Computed values

Cu5Ag3 (Cmmm) by EAM (force field) => bulk modulus 111 GPa
SnRh2Mg4Ge (P-6m2) by optB88-vdW => density of states within about 0.2 eV of the Fermi level 0.355 states/eV per atom
IrMo (P4/mmm) by HSEsol => lowest optical phonon at the zone centre (negative if imaginary) 146.8 cm⁻¹
KBaSeBr (P4/mmm) by LDA => computed smallest direct gap 2.002 eV
Al2GeS (I-42d), -1.5% biaxial strain in the (110) plane, other dimensions held by PBE0+SOC => lowest optical phonon at the zone centre (negative if imaginary) 96.54 cm⁻¹
Al3Ni2Mo (P4/mmm) by PET-OMat-S (machine-learned potential) => bulk modulus 169 GPa
SrPbBr2Cl2 (P-4m2) by GGA-PBEsol (remark: doubtful) => hole mass (harmonic mean over directions) 1.248 m_e
Ni2CoPt6Zn3 (C2/m), on the lattice of Mg3Pt6CoNi2 by HSE => computed band gap 0.00 eV
Sc2InYN4 (Cm) by GW (G0W0 from HSE06) => computed band gap 2.15 eV
PbB2Se4 (I422) by HSE => computed smallest direct gap 2.815 eV
Ti2Nb3CN4 (P-6m2) by HSE (remark: doubtful: it includes the strain energy of another functional's geometry) => formation energy -1.12 eV/atom
ZrHfCN (Pmn21) by r²SCAN => volume 12.9 Å³/atom